SevenNet-l3i5 (machine-learned potential) run on MgSrO2 (P4/nmm, #129) finished: enthalpy of formation = -2.61 eV atom⁻¹
PET-OMAD-S (machine-learned potential) run on La3Zn3Si2Ge (R32) finished: enthalpy of formation = -0.64 eV atom⁻¹
vdW-DF-C09 run on stannite Cu2HgGeS4 (I-42m) finished: enthalpy of formation = -0.42 eV atom⁻¹
HSE06 run on NbTi2ZrN4 (R3m, #160) (remark: doubtful: it includes the strain energy of another functional's geometry) finished: enthalpy of formation = -1.61 eV atom⁻¹
BLYP run on InY2Se (R-3m, #166) (remark: doubtful: it includes the strain energy of another functional's geometry) finished: enthalpy of formation = -1.16 eV atom⁻¹
LDA run on Al2AuLiS4 (I-4, #82) (remark: doubtful: it includes the strain energy of another functional's geometry) finished: enthalpy of formation = -1.04 eV atom⁻¹
r²SCAN+rVV10 run on SnHg2SiAs4 (I-4, #82) finished: enthalpy of formation = -0.03 eV atom⁻¹
rev-vdW-DF2 run on PdFe4Nb (F-43m, #216) finished: enthalpy of formation = -0.16 eV atom⁻¹
r²SCAN+rVV10 run on InCsS2 (R-3m, #166) finished: enthalpy of formation = -1.17 eV atom⁻¹
r²SCAN+SOC run on Pb3CdSSe3 (R3m) (remark: doubtful: it includes the strain energy of another functional's geometry) finished: enthalpy of formation = -0.58 eV atom⁻¹
r²SCAN-L run on CrZr2N (R-3m, #166) (remark: doubtful: it includes the strain energy of another functional's geometry) finished: enthalpy of formation = -0.70 eV atom⁻¹
PBEsol run on Al2PtCu (Cmmm, #65) (remark: doubtful: it relaxed to a cell whose proportions differ from the given one's by over 8%) finished: enthalpy of formation = -0.61 eV atom⁻¹
PET-OMat-S (machine-learned potential) run on AlGaSc3N5 (I4mm, #107) finished: enthalpy of formation = -1.34 eV atom⁻¹
MS-PBEl run on MoV3S5Se3 (P3m1, #156) (remark: doubtful: it includes the strain energy of another functional's geometry) finished: enthalpy of formation = -0.77 eV atom⁻¹
r2SCAN run on LiSbO2 (C2/c, #15) finished: enthalpy of formation = -1.70 eV atom⁻¹
LDA run on Sn2ZrY3 (P-4m2, #115) (remark: doubtful: it includes the strain energy of another functional's geometry) finished: enthalpy of formation = -0.63 eV atom⁻¹